DFT results

rhombohedral MoSTe in R3m by LDA (remark: doubtful: the gap is so narrow that the bands may be inverted) → effective mass of electrons 0.58 m_0
SrPbZrSnO6 in Pm by PBE → effective mass of electrons 0.44 m_0
monoclinic SiGeN2O in P21, (100) biaxial strain, ε = -1% by PBE → effective mass of electrons 0.43 m_0
monoclinic NaCO2 in P21/c, uniaxially strained by +0.5% along [010] by GLLB-SC (remark: doubtful: the differences between the cells may be largely numerical noise or rounding) → effective mass of electrons 4.04 m_0
monoclinic Zn3CdO4 in Pm, +3% (001) biaxial strain, out-of-plane dimension fixed by PBE (remark: doubtful: the gap is so narrow that the bands may be inverted) → effective mass of electrons 0.06 m_0
La2PbHfO6 in R-3, at 3 GPa by PBEsol → effective mass of electrons 1.45 m_0
rhombohedral Ge3Si3N8 in R3, (0001) biaxial strain, ε = -1% by PBE → effective mass of electrons 0.35 m_0
TiO2(B) in C2/m, uniaxially strained by +3.6% along [001] by GFN1-xTB (tight binding) (remark: doubtful) → effective mass of electrons 2.41 m_0 [experimental value: unstrained TiO2 (anatase, I41/amd): electron mass 1 m_e (single crystal)]
orthorhombic InSc3N4 in Cmmm, (001) biaxial strain, ε = +2.4% by PBEsol → effective mass of electrons 0.27 m_0
BiVSe4 in P21/m, started as P21 by LDA (remark: doubtful) → effective mass of electrons 1.13 m_0
GeBi3SbTe7 in P3m1, -2.25% biaxial strain in the (0001) plane, other dimensions held by rVV10 → effective mass of electrons 0.11 m_0
KCsClI in P4/mmm, at 2 GPa by GLLB-SC → effective mass of electrons 0.55 m_0